Calculated properties

* single Ca atom on unsupported 1H-phase WSe₂ monolayer with a W vacancy and three of the Se atoms bonded to it also missing, cut from the upper face, transition-state structure for through-plane migration across the sheet: r2SCAN+rVV10 z − z_mid, with z_mid the mid-plane of the sheet -0.70 Å, net Bader charge of Ca 1.38 e, local magnetic moment on the Ca atom from Hirshfeld partitioning 0.00 μ_B, M_tot 0.0 μ_B, shortest Ca–Se distance d_min 2.71 Å, shortest Ca–W distance d_min 3.17 Å
* 4H-silicon carbide (space group P6₃mc, No. 186), pair made of a vacancy on the C sublattice and P substituting for C, kk configuration on C sites, total magnetic moment 0 μ_B for q = +3 and 1 μ_B for q = +2: DFT-HSE06 (remark: the pair isn't bound at some charges; such barriers missed their lab check, and real ones can be far lower) Eb (Marcus), electron capture, q = +3 1.19 eV, ΔEb for hole capture, q = +2 (classical, from potential energy curves along the configuration coordinate) 0.05 eV, Marcus activation energy for hole capture by the defect in charge state +2 0.05 eV